DFT results

[r2SCAN] orthorhombic TlNiPuS3 in No. 63: electrons per atom (filled shells, Tl 6s) = 1.9, band centre from the Fermi level (filled shells, Tl 6s) = -4.89 eV, electrons per atom (filled shells, Tl 6p) = 0.8, electrons per atom (filled shells, Ni 3d) = 8.6, band centre from the Fermi level (filled shells, Ni 3d) = -2.17 eV, electrons per atom (filled shells, Pu 6d) = 2.4
[r2SCAN] LaRhGe in P21/c: plasma frequency = 2.68 eV, rms Fermi velocity = 2.83 ×10⁵ m/s, resistivity times mean free path = 21.2 ×10⁻¹⁶ Ω m², lowest plasma frequency = 2.23 eV, highest plasma frequency = 3.14 eV, resistivity times mean free path along best axis = 15.3 ×10⁻¹⁶ Ω m²
[r2SCAN+rVV10] rhombohedral RbNaLiBi in No. 160: electrons per atom (filled shells, Rb 4p) = 6.0, band centre from the valence band top (filled shells, Rb 4p) = -12.28 eV, electrons per atom (filled shells, Bi 6s) = 1.8, band centre from the valence band top (filled shells, Bi 6s) = -9.59 eV, electrons per atom (filled shells, Bi 6p) = 4.7, band centre from the valence band top (filled shells, Bi 6p) = -0.98 eV
[r2SCAN+rVV10 shifted to the HSE06 gap] tetragonal Ca8As5I in No. 82: refractive index at long wavelengths = 2.80, electronic permittivity = 7.84, refractive index at 589 nm = 3.27, birefringence at long wavelengths = 0.019, birefringence at 589 nm = 0.039, onset of direct absorption at 1 per μm = 2.43 eV
[r2SCAN] hexagonal IrInGa in No. 189: field gradient Vzz (In) = -2.42 ×10²¹ V/m², field gradient's asymmetry (In) = 0.91, quadrupole coupling size (In) = 45.2 MHz, highest NQR line (In) = 7.01 MHz, field gradient Vzz (Ga) = -4.28 ×10²¹ V/m², field gradient's asymmetry (Ga) = 0.06
[r2SCAN] tetragonal TaAu5 in No. 123: formation energy = -0.05 eV/atom
[r2SCAN] Hf5MoZn4 in P4/mmm: states at Fermi level with spin-orbit coupling = 0.44 per eV per atom
[r2SCAN+U] LiAgNpCl6 in P-31c: mean Bader basin volume (Li) = 3.7 Å³, mean Bader basin volume (Ag) = 19.9 Å³, mean Bader basin volume (Np) = 18.4 Å³, mean Bader basin volume (Cl) = 30.6 Å³
[r2SCAN] ScHf2Co9 in R-3m: states at the Fermi level = 0.98 per eV per atom
[r2SCAN] monoclinic Na(H2SeO3)(HSeO3) in No. 7: electron mass (at 4° from a) = 0.97 m_e, electron mass (at 4° from the normal to the ab plane) = 7.8 m_e, electron mass (along b) = 14 m_e
[r2SCAN] tetragonal Ta2SiH in No. 140: states at the Fermi level per eV per atom of its element (Ta 5d) = 0.71, states at the Fermi level per eV per atom of its element (Si 3p) = 0.067, states at the Fermi level per eV per atom of its element (H 1s) = 0.009
[r2SCAN+rVV10] monoclinic C6H6Cl2KNO3S in No. 14: electrons per atom (filled shells, N 2p) = 3.7, band centre from the valence band top (filled shells, N 2p) = -2.77 eV, electrons per atom (filled shells, H 1s) = 0.6, band centre from the valence band top (filled shells, H 1s) = -6.11 eV, electrons per atom (filled shells, S 3p) = 1.5, band centre from the valence band top (filled shells, S 3p) = -6.99 eV